Relaxed structures from a DFT study of Mo(CO)6 adsorbed on fluorinated anatase TiO2(101), with 5.2 terminal F and 5.2 bridging F per nm²

They can include metastable forms and reference structures, such as a clean host or a free molecule. Learned potentials proposed many of the starting structures, and made any amorphous part.

A slab (C6F24MoO90Ti48), relaxed in r2SCAN+rVV10 with the first 42 atoms held:
169
Lattice="11.3252 0 0 0 10.2475 0 0 0 36" pbc="T T F"
F 3.767 3.546 5.002
F 7.538 3.544 5.002
F 11.314 3.545 5
F 1.879 8.669 5.002
F 5.65 8.667 5.001
F 9.429 8.669 5.001
F 3.764 1.224 6.089
F 7.542 1.224 6.09
F 11.317 1.224 6.089
F 1.877 6.347 6.089
F 5.652 6.347 6.089
F 9.429 6.348 6.089
Ti 3.766 3.128 6.697
Ti 7.542 3.128 6.697
Ti 11.317 3.127 6.695
Ti 1.878 8.25 6.697
Ti 5.652 8.25 6.696
Ti 9.428 8.251 6.696
O 1.878 3.411 6.979
O 5.653 3.412 6.982
O 9.428 3.411 6.98
O 3.765 8.535 6.982
O 7.541 8.535 6.98
O 11.316 8.536 6.98
O 3.765 4.921 7.495
O 7.541 4.921 7.494
O 11.316 4.92 7.494
O 1.878 10.044 7.495
O 5.653 10.044 7.493
O 9.428 10.045 7.494
Ti 3.766 0.142 7.724
Ti 7.541 0.141 7.724
Ti 11.317 0.142 7.724
Ti 1.879 5.265 7.725
Ti 5.654 5.265 7.725
Ti 9.43 5.266 7.725
O 3.767 1.957 8.402
O 7.542 1.957 8.403
O 11.316 1.958 8.403
O 1.879 7.081 8.402
O 5.655 7.081 8.403
O 9.43 7.081 8.403
O 1.879 4.925 9.567
O 5.653 4.925 9.569
O 9.428 4.925 9.567
O 3.767 10.048 9.568
O 7.54 10.048 9.568
O 11.316 10.049 9.567
Ti 3.767 1.675 10.265
Ti 7.541 1.675 10.265
Ti 11.316 1.677 10.264
Ti 1.879 6.801 10.265
Ti 5.654 6.8 10.265
Ti 9.428 6.8 10.265
O 1.879 2.019 10.468
O 5.654 2.019 10.469
O 9.428 2.018 10.469
O 3.767 7.144 10.467
O 7.541 7.144 10.468
O 11.317 7.144 10.467
O 3.767 3.508 11.025
O 7.54 3.508 11.025
O 11.316 3.509 11.023
O 1.879 8.633 11.026
O 5.654 8.632 11.028
O 9.428 8.633 11.026
Ti 1.879 3.854 11.22
Ti 5.654 3.854 11.223
Ti 9.428 3.854 11.22
Ti 3.767 8.979 11.222
Ti 7.541 8.979 11.222
Ti 11.316 8.979 11.22
O 3.768 0.588 11.908
O 7.539 0.588 11.908
O 11.317 0.589 11.906
O 1.88 5.713 11.905
O 5.654 5.712 11.908
O 9.428 5.713 11.906
O 1.88 3.555 13.092
O 5.654 3.555 13.098
O 9.428 3.555 13.092
O 3.766 8.678 13.098
O 7.541 8.678 13.098
O 11.316 8.678 13.094
Ti 3.767 0.284 13.776
Ti 7.54 0.284 13.776
Ti 11.316 0.287 13.774
Ti 1.879 5.411 13.773
Ti 5.654 5.409 13.775
Ti 9.428 5.411 13.773
O 1.88 0.633 13.976
O 5.654 0.632 13.981
O 9.428 0.633 13.976
O 3.767 5.76 13.977
O 7.54 5.76 13.977
O 11.316 5.76 13.973
O 3.769 2.122 14.535
O 7.538 2.122 14.535
O 11.316 2.121 14.538
O 1.88 7.245 14.541
O 5.654 7.245 14.542
O 9.428 7.245 14.541
Ti 1.88 2.457 14.745
Ti 9.427 2.457 14.745
Ti 11.316 7.583 14.745
Ti 5.654 2.458 14.752
Ti 3.767 7.584 14.751
Ti 7.54 7.584 14.751
O 1.881 4.346 15.424
O 5.654 4.346 15.435
O 9.427 4.346 15.424
O 3.77 9.471 15.436
O 7.537 9.471 15.436
O 11.316 9.471 15.427
O 1.893 2.189 16.602
O 5.654 2.188 16.618
O 9.415 2.189 16.602
O 3.771 7.314 16.615
O 7.537 7.314 16.615
O 11.316 7.316 16.606
Ti 1.876 4.032 17.253
Ti 5.654 4.032 17.264
Ti 9.432 4.032 17.253
Ti 3.766 9.158 17.268
Ti 7.542 9.158 17.268
Ti 11.317 9.162 17.258
O 3.764 4.36 17.518
O 7.544 4.36 17.518
O 11.316 4.381 17.483
O 1.881 9.49 17.511
O 5.654 9.495 17.528
O 9.427 9.49 17.511
O 3.764 0.756 18.05
O 7.543 0.756 18.05
O 11.316 0.756 18.011
O 1.879 5.88 18.024
O 5.654 5.872 18.048
O 9.428 5.88 18.024
Ti 1.877 1.036 18.332
Ti 5.654 1.037 18.339
Ti 9.432 1.035 18.332
Ti 3.762 6.156 18.324
Ti 7.546 6.156 18.324
Ti 11.316 6.162 18.314
F 1.812 2.936 18.893
F 5.654 2.947 18.916
F 9.497 2.936 18.893
F 3.765 8.057 18.914
F 7.543 8.057 18.914
F 11.317 8.064 18.904
F 1.845 0.589 20.018
F 5.654 0.639 20.043
F 9.462 0.589 20.018
F 3.739 5.723 20.021
F 7.569 5.724 20.022
F 11.317 5.732 20.008
O 3.497 2.843 21.085
O 7.808 2.845 21.082
C 4.247 3.248 21.845
C 7.059 3.25 21.843
O 5.653 6.857 21.968
C 5.653 5.793 22.379
Mo 5.654 3.894 23.184
C 5.655 2.025 24.035
O 5.657 0.987 24.509
C 4.182 4.481 24.5
C 7.125 4.483 24.499
O 3.359 4.797 25.223
O 7.949 4.8 25.222

A slab (C6F24MoO90Ti48), relaxed in r2SCAN+rVV10 with the first 42 atoms held:
169
Lattice="11.3252 0 0 0 10.2475 0 0 0 36" pbc="T T F"
F 3.767 3.546 5.002
F 7.538 3.544 5.002
F 11.314 3.545 5
F 1.879 8.669 5.002
F 5.65 8.667 5.001
F 9.429 8.669 5.001
F 3.764 1.224 6.089
F 7.542 1.224 6.09
F 11.317 1.224 6.089
F 1.877 6.347 6.089
F 5.652 6.347 6.089
F 9.429 6.348 6.089
Ti 3.766 3.128 6.697
Ti 7.542 3.128 6.697
Ti 11.317 3.127 6.695
Ti 1.878 8.25 6.697
Ti 5.652 8.25 6.696
Ti 9.428 8.251 6.696
O 1.878 3.411 6.979
O 5.653 3.412 6.982
O 9.428 3.411 6.98
O 3.765 8.535 6.982
O 7.541 8.535 6.98
O 11.316 8.536 6.98
O 3.765 4.921 7.495
O 7.541 4.921 7.494
O 11.316 4.92 7.494
O 1.878 10.044 7.495
O 5.653 10.044 7.493
O 9.428 10.045 7.494
Ti 3.766 0.142 7.724
Ti 7.541 0.141 7.724
Ti 11.317 0.142 7.724
Ti 1.879 5.265 7.725
Ti 5.654 5.265 7.725
Ti 9.43 5.266 7.725
O 3.767 1.957 8.402
O 7.542 1.957 8.403
O 11.316 1.958 8.403
O 1.879 7.081 8.402
O 5.655 7.081 8.403
O 9.43 7.081 8.403
O 1.879 4.924 9.568
O 5.653 4.924 9.568
O 9.429 4.924 9.567
O 3.767 10.049 9.568
O 7.54 10.049 9.567
O 11.317 10.049 9.567
Ti 3.766 1.676 10.264
Ti 7.541 1.677 10.264
Ti 11.317 1.677 10.264
Ti 1.879 6.799 10.265
Ti 5.654 6.799 10.265
Ti 9.429 6.8 10.265
O 1.879 2.02 10.467
O 5.653 2.02 10.468
O 9.429 2.02 10.468
O 3.766 7.143 10.468
O 7.541 7.142 10.468
O 11.317 7.142 10.468
O 3.766 3.508 11.028
O 7.541 3.509 11.026
O 11.317 3.509 11.027
O 1.88 8.632 11.024
O 5.653 8.632 11.025
O 9.429 8.633 11.023
Ti 1.879 3.855 11.223
Ti 5.654 3.855 11.223
Ti 9.429 3.855 11.221
Ti 3.767 8.979 11.222
Ti 7.541 8.978 11.22
Ti 11.317 8.979 11.22
O 3.767 0.589 11.908
O 7.54 0.59 11.906
O 11.318 0.59 11.905
O 1.881 5.712 11.908
O 5.652 5.712 11.908
O 9.429 5.713 11.906
O 1.879 3.555 13.098
O 5.654 3.555 13.098
O 9.429 3.555 13.094
O 3.766 8.68 13.098
O 7.541 8.68 13.092
O 11.318 8.68 13.091
Ti 3.767 0.286 13.775
Ti 7.541 0.288 13.772
Ti 11.317 0.288 13.773
Ti 1.88 5.409 13.776
Ti 5.653 5.409 13.776
Ti 9.429 5.411 13.774
O 1.88 0.636 13.977
O 5.653 0.636 13.977
O 9.429 0.636 13.973
O 3.767 5.757 13.981
O 7.54 5.757 13.976
O 11.318 5.757 13.976
O 3.767 2.122 14.542
O 7.54 2.122 14.541
O 11.318 2.122 14.541
O 1.882 7.246 14.535
O 5.652 7.246 14.535
O 9.429 7.245 14.538
Ti 9.429 2.46 14.745
Ti 7.54 7.582 14.745
Ti 11.319 7.582 14.745
Ti 1.88 2.461 14.751
Ti 5.653 2.461 14.751
Ti 3.767 7.583 14.751
O 1.883 4.347 15.436
O 5.65 4.347 15.436
O 9.43 4.348 15.427
O 3.767 9.471 15.435
O 7.54 9.47 15.424
O 11.319 9.47 15.424
O 1.884 2.191 16.615
O 5.649 2.191 16.615
O 9.429 2.193 16.606
O 0.005 7.313 16.602
O 3.767 7.313 16.618
O 7.528 7.313 16.602
Ti 1.879 4.035 17.268
Ti 5.655 4.035 17.268
Ti 9.429 4.038 17.258
Ti 3.767 9.156 17.264
Ti 7.545 9.156 17.253
Ti 11.314 9.156 17.253
O 3.767 4.372 17.528
O 7.54 4.366 17.511
O 11.319 4.366 17.511
O 1.877 9.485 17.517
O 5.657 9.485 17.517
O 9.43 9.504 17.484
O 7.542 0.757 18.022
O 11.317 0.757 18.022
O 1.878 5.88 18.049
O 5.656 5.88 18.05
O 9.43 5.88 18.011
O 3.767 0.748 18.05
Ti 1.875 1.033 18.323
Ti 5.659 1.033 18.323
Ti 9.43 1.039 18.314
Ti 3.767 6.162 18.339
Ti 7.544 6.16 18.332
Ti 11.314 6.16 18.332
F 1.878 2.934 18.914
F 5.656 2.934 18.914
F 9.43 2.941 18.904
F 3.766 8.071 18.917
F 7.608 8.06 18.893
F 11.252 8.061 18.893
F 1.848 0.601 20.021
F 5.687 0.601 20.021
F 9.429 0.608 20.008
F 7.575 5.714 20.018
F 11.285 5.715 20.018
F 3.766 5.764 20.043
O 1.614 7.978 21.093
O 5.919 7.974 21.087
C 2.363 8.392 21.849
C 5.172 8.39 21.845
O 3.769 1.757 21.939
C 3.77 0.696 22.358
Mo 3.771 9.053 23.181
C 3.772 7.193 24.053
O 3.772 6.161 24.539
C 2.301 9.656 24.491
C 5.246 9.655 24.485
O 1.477 9.982 25.209
O 6.073 9.98 25.2

A slab (C6F24MoO90Ti48), relaxed in r2SCAN+rVV10 with the first 42 atoms held:
169
Lattice="11.3252 0 0 0 10.2475 0 0 0 36" pbc="T T F"
F 3.767 3.546 5.002
F 7.538 3.544 5.002
F 11.314 3.545 5
F 1.879 8.669 5.002
F 5.65 8.667 5.001
F 9.429 8.669 5.001
F 3.764 1.224 6.089
F 7.542 1.224 6.09
F 11.317 1.224 6.089
F 1.877 6.347 6.089
F 5.652 6.347 6.089
F 9.429 6.348 6.089
Ti 3.766 3.128 6.697
Ti 7.542 3.128 6.697
Ti 11.317 3.127 6.695
Ti 1.878 8.25 6.697
Ti 5.652 8.25 6.696
Ti 9.428 8.251 6.696
O 1.878 3.411 6.979
O 5.653 3.412 6.982
O 9.428 3.411 6.98
O 3.765 8.535 6.982
O 7.541 8.535 6.98
O 11.316 8.536 6.98
O 3.765 4.921 7.495
O 7.541 4.921 7.494
O 11.316 4.92 7.494
O 1.878 10.044 7.495
O 5.653 10.044 7.493
O 9.428 10.045 7.494
Ti 3.766 0.142 7.724
Ti 7.541 0.141 7.724
Ti 11.317 0.142 7.724
Ti 1.879 5.265 7.725
Ti 5.654 5.265 7.725
Ti 9.43 5.266 7.725
O 3.767 1.957 8.402
O 7.542 1.957 8.403
O 11.316 1.958 8.403
O 1.879 7.081 8.402
O 5.655 7.081 8.403
O 9.43 7.081 8.403
O 1.878 4.924 9.568
O 5.653 4.924 9.568
O 9.429 4.925 9.567
O 3.766 10.049 9.568
O 7.54 10.049 9.567
O 11.317 10.049 9.567
Ti 3.766 1.676 10.264
Ti 7.541 1.677 10.264
Ti 11.317 1.677 10.264
Ti 1.879 6.799 10.265
Ti 5.654 6.799 10.265
Ti 9.429 6.8 10.265
O 1.879 2.02 10.467
O 5.653 2.02 10.468
O 9.429 2.02 10.468
O 3.766 7.143 10.468
O 7.541 7.142 10.468
O 11.317 7.142 10.468
O 3.766 3.508 11.028
O 7.541 3.509 11.026
O 11.317 3.509 11.027
O 1.879 8.632 11.024
O 5.653 8.632 11.025
O 9.429 8.633 11.023
Ti 1.879 3.855 11.223
Ti 5.654 3.855 11.222
Ti 9.429 3.855 11.221
Ti 3.766 8.979 11.222
Ti 7.541 8.978 11.22
Ti 11.317 8.979 11.22
O 3.766 0.589 11.908
O 7.54 0.59 11.905
O 11.318 0.59 11.905
O 1.881 5.712 11.908
O 5.652 5.712 11.908
O 9.429 5.713 11.906
O 1.879 3.555 13.098
O 5.654 3.555 13.098
O 9.429 3.555 13.094
O 3.766 8.679 13.097
O 7.54 8.68 13.092
O 11.317 8.68 13.091
Ti 3.766 0.286 13.775
Ti 7.541 0.288 13.772
Ti 11.317 0.288 13.772
Ti 1.88 5.409 13.776
Ti 5.653 5.409 13.776
Ti 9.429 5.411 13.774
O 1.88 0.636 13.977
O 5.653 0.636 13.977
O 9.429 0.636 13.973
O 3.766 5.756 13.981
O 7.54 5.757 13.976
O 11.318 5.757 13.976
O 3.766 2.122 14.542
O 7.54 2.121 14.541
O 11.318 2.122 14.541
O 1.881 7.246 14.535
O 5.651 7.246 14.535
O 9.429 7.245 14.538
Ti 9.429 2.46 14.746
Ti 7.54 7.582 14.745
Ti 11.318 7.582 14.744
Ti 1.88 2.461 14.751
Ti 5.653 2.461 14.75
Ti 3.766 7.583 14.752
O 1.883 4.347 15.436
O 5.65 4.347 15.436
O 9.429 4.347 15.427
O 3.766 9.47 15.434
O 7.539 9.47 15.424
O 11.318 9.47 15.424
O 1.883 2.191 16.615
O 5.649 2.191 16.615
O 9.429 2.193 16.606
O 0.005 7.313 16.602
O 3.766 7.313 16.618
O 7.527 7.313 16.602
Ti 1.878 4.034 17.268
Ti 5.654 4.034 17.268
Ti 9.429 4.038 17.259
Ti 3.766 9.156 17.264
Ti 7.544 9.156 17.253
Ti 11.313 9.156 17.253
O 3.766 4.372 17.528
O 7.539 4.366 17.511
O 11.318 4.366 17.511
O 1.876 9.485 17.517
O 5.656 9.485 17.517
O 9.429 9.504 17.484
O 3.766 0.748 18.048
O 7.541 0.757 18.023
O 11.317 0.757 18.023
O 1.877 5.88 18.049
O 5.655 5.88 18.049
O 9.429 5.88 18.011
Ti 1.874 1.033 18.323
Ti 5.658 1.033 18.323
Ti 9.429 1.038 18.314
Ti 3.766 6.162 18.339
Ti 7.544 6.16 18.332
Ti 11.314 6.16 18.332
F 1.877 2.934 18.914
F 5.655 2.934 18.914
F 9.428 2.941 18.904
F 3.766 8.071 18.916
F 7.607 8.06 18.893
F 11.25 8.06 18.893
F 1.849 0.6 20.02
F 5.683 0.6 20.021
F 9.429 0.608 20.009
F 7.573 5.715 20.018
F 11.284 5.715 20.018
F 3.766 5.763 20.043
O 1.613 7.976 21.087
O 5.92 7.978 21.087
C 2.362 8.39 21.844
C 5.171 8.392 21.844
O 3.765 1.757 21.941
C 3.765 0.696 22.358
Mo 3.766 9.051 23.179
C 3.767 7.191 24.05
O 3.767 6.159 24.535
C 2.293 9.651 24.487
C 5.238 9.653 24.487
O 1.468 9.975 25.204
O 6.063 9.978 25.204

A slab (C6F24MoO90Ti48), relaxed in r2SCAN+rVV10 with the first 42 atoms held:
169
Lattice="11.3252 0 0 0 10.2475 0 0 0 36" pbc="T T F"
F 3.767 3.546 5.002
F 7.538 3.544 5.002
F 11.314 3.545 5
F 1.879 8.669 5.002
F 5.65 8.667 5.001
F 9.429 8.669 5.001
F 3.764 1.224 6.089
F 7.542 1.224 6.09
F 11.317 1.224 6.089
F 1.877 6.347 6.089
F 5.652 6.347 6.089
F 9.429 6.348 6.089
Ti 3.766 3.128 6.697
Ti 7.542 3.128 6.697
Ti 11.317 3.127 6.695
Ti 1.878 8.25 6.697
Ti 5.652 8.25 6.696
Ti 9.428 8.251 6.696
O 1.878 3.411 6.979
O 5.653 3.412 6.982
O 9.428 3.411 6.98
O 3.765 8.535 6.982
O 7.541 8.535 6.98
O 11.316 8.536 6.98
O 3.765 4.921 7.495
O 7.541 4.921 7.494
O 11.316 4.92 7.494
O 1.878 10.044 7.495
O 5.653 10.044 7.493
O 9.428 10.045 7.494
Ti 3.766 0.142 7.724
Ti 7.541 0.141 7.724
Ti 11.317 0.142 7.724
Ti 1.879 5.265 7.725
Ti 5.654 5.265 7.725
Ti 9.43 5.266 7.725
O 3.767 1.957 8.402
O 7.542 1.957 8.403
O 11.316 1.958 8.403
O 1.879 7.081 8.402
O 5.655 7.081 8.403
O 9.43 7.081 8.403
O 1.878 4.925 9.567
O 5.654 4.924 9.568
O 9.428 4.924 9.568
O 3.767 10.049 9.567
O 7.54 10.049 9.568
O 11.316 10.049 9.567
Ti 3.767 1.677 10.264
Ti 7.541 1.676 10.264
Ti 11.316 1.677 10.264
Ti 1.879 6.8 10.265
Ti 5.654 6.799 10.265
Ti 9.428 6.799 10.266
O 1.879 2.02 10.467
O 5.654 2.02 10.468
O 9.428 2.02 10.468
O 3.767 7.143 10.468
O 7.542 7.143 10.469
O 11.316 7.143 10.468
O 3.767 3.509 11.026
O 7.541 3.508 11.028
O 11.316 3.509 11.027
O 1.879 8.633 11.023
O 5.654 8.632 11.025
O 9.428 8.632 11.025
Ti 1.879 3.855 11.221
Ti 5.654 3.855 11.222
Ti 9.428 3.855 11.222
Ti 3.767 8.979 11.22
Ti 7.541 8.979 11.222
Ti 11.316 8.979 11.22
O 3.767 0.59 11.905
O 7.541 0.589 11.908
O 11.315 0.59 11.905
O 1.879 5.713 11.906
O 5.656 5.712 11.908
O 9.427 5.712 11.908
O 1.879 3.555 13.094
O 5.654 3.555 13.098
O 9.428 3.555 13.098
O 3.767 8.68 13.091
O 7.541 8.68 13.098
O 11.316 8.68 13.091
Ti 3.767 0.288 13.773
Ti 7.541 0.286 13.775
Ti 11.316 0.288 13.772
Ti 1.879 5.412 13.774
Ti 5.655 5.409 13.776
Ti 9.428 5.409 13.776
O 1.879 0.637 13.973
O 5.655 0.636 13.977
O 9.428 0.636 13.977
O 3.768 5.757 13.976
O 7.541 5.757 13.981
O 11.315 5.757 13.976
O 3.768 2.122 14.541
O 7.541 2.122 14.542
O 11.315 2.122 14.541
O 1.879 7.245 14.538
O 5.656 7.246 14.535
O 9.426 7.246 14.535
Ti 1.879 2.46 14.745
Ti 3.768 7.582 14.745
Ti 11.315 7.582 14.745
Ti 5.654 2.461 14.751
Ti 9.428 2.461 14.751
Ti 7.541 7.583 14.751
O 1.879 4.348 15.427
O 5.658 4.348 15.436
O 9.425 4.348 15.436
O 3.768 9.47 15.424
O 7.541 9.471 15.435
O 11.314 9.47 15.424
O 1.879 2.194 16.606
O 5.659 2.191 16.615
O 9.423 2.191 16.615
O 3.78 7.313 16.602
O 7.541 7.314 16.619
O 11.303 7.313 16.602
Ti 1.879 4.039 17.258
Ti 5.653 4.035 17.268
Ti 9.429 4.035 17.268
Ti 3.763 9.156 17.253
Ti 7.541 9.156 17.264
Ti 11.319 9.156 17.253
O 3.768 4.367 17.511
O 7.541 4.372 17.528
O 11.314 4.367 17.511
O 1.879 9.504 17.485
O 5.651 9.486 17.517
O 9.431 9.486 17.516
O 3.766 0.758 18.021
O 11.316 0.758 18.021
O 1.879 5.881 18.012
O 5.652 5.881 18.05
O 9.431 5.881 18.049
O 7.541 0.749 18.052
Ti 1.879 1.039 18.314
Ti 5.649 1.034 18.323
Ti 9.433 1.034 18.323
Ti 3.764 6.16 18.332
Ti 7.541 6.162 18.339
Ti 11.319 6.16 18.332
F 1.879 2.941 18.904
F 5.652 2.935 18.914
F 9.43 2.935 18.914
F 0.054 8.061 18.893
F 3.702 8.061 18.893
F 7.543 8.072 18.917
F 1.879 0.609 20.008
F 5.617 0.601 20.02
F 9.465 0.601 20.02
F 0.023 5.716 20.018
F 3.734 5.715 20.018
F 7.542 5.764 20.043
O 5.394 7.979 21.09
O 9.697 7.986 21.104
C 6.138 8.404 21.845
O 7.54 1.777 21.911
C 8.947 8.408 21.854
C 7.539 0.719 22.337
Mo 7.537 9.083 23.177
C 7.536 7.235 24.072
C 6.058 9.7 24.469
C 9.004 9.704 24.482
O 7.535 6.209 24.572
O 5.228 10.033 25.177
O 9.826 10.039 25.198
